First-principles data

Cd2Pb2SnS5 (#160) by PBEsol -> C13 53.69 GPa, C33 96.21 GPa, C44 32.55 GPa, ν (Hill average) 0.327, v_L (polycrystal) 3.963 km/s, transverse acoustic velocity v_T in polycrystalline form 2.009 km/s
FeNiCu2 (#99) by EAM (force field) -> frequency of the lowest Γ-point optical mode (negative values denote imaginary frequencies) 125.8 cm^-1
Fe4Ir (#87), +1% uniaxial strain along [110] by PBEsol (remark: without LO-TO splitting) -> maximum zone-center phonon frequency (no LO-TO splitting) 298 cm^-1
BiTeF (#186), -1% biaxial strain in the (0001) plane by HSE06 -> volume per atom 28.8 A^3/atom